First-principles data

When Sn in Si(001) at +4% strain under Bi at Δμ = −0.2 eV is calculated with LDA, the clearing threshold in Δμ is -0.895 eV, the averaged surface stress is -0.187 N/m and the distance to the nearest phase boundary is 0.57 eV.